compound, symmetry, functional, remark, result
ZrSi2CGe2, Imm2, PET-MAD-S 1.6 (machine-learned potential), -, formation energy 0.1 eV per atom
Bi2Se3, C2/m, GFN1-xTB (tight binding), -, highest zone-centre vibration of the computed cell 208.2 cm⁻¹
Ba3S2Te, P-3m1, PET-OMAD-S+D3(BJ) (machine-learned potential), without LO-TO splitting, highest zone-center phonon 224 cm⁻¹
Cu2ZnSiS2Te2, C2, r2SCAN+SOC, -, formation energy -0.4 eV per atom